Calculated properties

rev-vdW-DF2 run on Q³ α-cristobalite SiO2(101) surface (4.9 SiOH nm⁻²), band of the O-H stretch of weakly hydrogen-bonded OH bonded to Si (the lower in wavenumber of 2 such; one mode per cell) at the reacting site before the step O-SiMe3* + ZrCl4 → O-ZrCl3* + SiMe3Cl (earlier: SiMe3(NMe2) binds at O-H and loses NMe2 as HNMe2), in-plane cell area of 1.6 nm² finished: avg. bond length (stretching bonds) = 0.981 angstrom
rev-vdW-DF2 run on a-InGaZnO4 with 6.9 surface OH sites per nm², band of the O-H stretch of hydrogen-bonded OH bonded to Ga and In (the higher in wavenumber of 2 such; one mode per cell) at the reacting site before the step O-SiH2(NEt2)* + H2O → O-SiH2(OH)* + HNEt2 (earlier: SiH2(NEt2)2 binds at O-H and loses NEt2 as HNEt2), in-plane cell area of 1.2 nm² (remark: one small patch, and a learned potential made the glass) finished: avg. bond length (stretching bonds) = 0.994 angstrom